Calculated properties

Task: estimate the optB88-vdW result for the (11-20) HfZrB₄ surface [P6/mmm] (9.4 Å film).
Answer: work function φ 4.40 eV

Q: What does r2SCAN+D3(BJ) give for a neutral In vacancy in Ti4ZnInN2 [P-6m2] (32-atom cell)?
A: The DOS near E_F (about ±0.4 eV) is 0.542 states/eV per atom.

Task: estimate the DFT-r2SCAN result for Ag at the Al position (Ag(Al)) in Nb₂AlC MAX phase [P6₃/mmc] (25% Ag).
Answer: cell parameter a 3.113 angstrom, c 14.03 angstrom, mean dopant–neighbour distance over the 12 closest atoms 3.049 angstrom and relative change in volume per atom 1.260 %

Task: estimate the SevenNet-l3i5 (machine-learned potential) result for Sr2NF [Fd-3m].
Answer: formation enthalpy -1.90 eV per atom

Task: estimate the SOGGA result for the (1 0 0) NbRhNi₂ surface [Pmmn] (8.5 Å film).
Answer: work function φ 5.00 eV

Task: estimate the DFT-HSE06 result for the (1 0 0) Ag₇Cu surface [Cmmm] (7.8 Å film).
Answer: calculated energy gap 0.00 eV

Q: What does PET-OMat-S (machine-learned potential) give for a neutral N vacancy (next to 1 Ga and 5 Sc) in Sc3GaN4 [Cmmm] (32-atom cell, from the pure elements)?
A: The E_form is 3.37 eV.

Task: estimate the DFT-HSE06 result for a neutral missing Pt atom (V(Pt)) (next to 2 Ge and 10 Pt) in Pt₇Ge [Fm-3m] (32-atom cell, Ge-rich) (remark: doubtful: it includes the strain energy of another functional's geometry).
Answer: E_form 0.42 eV

Task: estimate the DFT-HSE06 result for Ta7PbW8 [C2/m] (close pair).
Answer: DOS near E_F (about ±0.4 eV) 0.474 states/eV per atom

Q: What does DFT-HSE06 give for Mo₆Ag [Fmmm]?
A: The DOS near E_F (about ±0.2 eV) is 0.471 states/eV per atom.

Task: estimate the rVV10 result for Ge at the Ta position (Ge(Ta)) in 2H-tantalum(IV) selenide [P6₃/mmc] (1 in 8).
Answer: ΔE_sub 3.01 eV

Task: estimate the DFT-HSE06 result for La₂Co₂Si [R-3m].
Answer: DOS near E_F (about ±0.4 eV) 0.770 states/eV per atom

Q: What does DFT-HSE06 give for Hf substituting for Y in LiYF4 [I41/a] (1 in 4)?
A: The cell parameter a is 5.162 angstrom, the c is 10.63 angstrom, the mean dopant–neighbour distance over the 8 closest atoms is 2.213 angstrom and the relative change in volume per atom is -1.646 %.

Task: estimate the DFT-r2SCAN result for the (1 0 0) LaTiPt₂Zn surface [I-4m2] (8.1 Å film).
Answer: surface energy per unit area 1.43 J/m2

Task: estimate the PBEsol+SOC result for the (0 0 1) rock-salt uranium monoantimonide surface (18.3 Å film).
Answer: DOS near E_F (about ±0.2 eV) 3.039 states/eV per atom, highest spin moment of any atom 2.128 μ_B and maximum absolute site-resolved orbital moment m_orb 2.914 μ_B

Q: What does DFT (LDA) give for the (1 1 0) V₉Ir surface [C2/m] (7.9 Å film)?
A: The DOS near E_F (about ±0.2 eV) is 1.368 states/eV per atom.

Task: estimate the rev-vdW-DF2 result for I at the Te position (I(Te)) (site 1 of 3) in Hf₂TiTe₆ [P-3m1] (1 in 24) (remark: doubtful: it includes the strain energy of another functional's geometry).
Answer: ΔE_sub -0.35 eV

Q: What does PET-MAD-S 1.6+D3(BJ) (machine-learned potential) give for Mg8S6TeSe [I-42m]?
A: The atomic volume is 23.9 Å^3/atom.

Q: What does DFT-r2SCAN give for CaBe2Ge2-type ThCo₂P₂?
A: The DOS near E_F (about ±0.2 eV) is 0.292 states/eV per atom, the spin polarization ratio near the Fermi energy is 18.73 % and the highest spin moment of any atom is 0.851 μ_B.

Task: estimate the DFT-PBEsol result for neutral antisite Cr on the Al sublattice (Cr(Al)) (next to 11 Al and 1 Cr) in CrAl₈ [I4/mmm] (27-atom cell) (remark: doubtful).
Answer: DOS near E_F (about ±0.4 eV) 0.517 states/eV per atom, spin polarization ratio near the Fermi energy 3.04 %, net spin magnetic moment per cell 5.184 μ_B and highest spin moment of any atom 2.218 μ_B

Q: What does DFT-PBEsol give for a neutral missing Pt atom (V(Pt)) (next to 3 Ag and 9 Pt) in Pt₄Ag [R-3m] (35-atom cell)?
A: The DOS near E_F (about ±0.4 eV) is 1.186 states/eV per atom.

Q: What does DFT-PBEsol give for VFePt₂ [P4/mmm] (remark: doubtful)?
A: The DOS near E_F (about ±0.4 eV) is 0.814 states/eV per atom, the spin polarization ratio near the Fermi energy is -74.40 % and the highest spin moment of any atom is 2.359 μ_B.

Task: estimate the DFT-PBEsol result for the (11-20) PtCu₄Ga surface [P-3m1] (4.1 Å film).
Answer: surface energy per unit area 1.44 J/m2

Q: What does DFT-HSE06 give for Hf2Zr4Nb2CN7 [Cm] (far pair)?
A: The DOS near E_F (about ±0.4 eV) is 0.299 states/eV per atom.